compound	functional	avg. Bader vol. (Li) [Å³]	avg. Bader vol. (In) [Å³]	avg. Bader vol. (Ge) [Å³]
half-Heusler GeInLi	r2SCAN meta-GGA	3.9	27.1	32.1